According to GGA-PBEsol, orthorhombic Y<sub>2</sub>S<sub>3</sub> in Pnma (carriers: electrons, per-atom: 0.1) has a superconducting critical temperature T<sub>c</sub> with 0.1 extra electrons per atom of 9.7 K, an anisotropic T<sub>c</sub> at a doping of 0.1 electrons per atom of 10.5 K, an EPC constant λ for n-type doping of 0.1 electrons/atom of 0.88 and a logarithmically averaged phonon energy ħω_log with 0.1 added electrons per atom of 15.0 meV.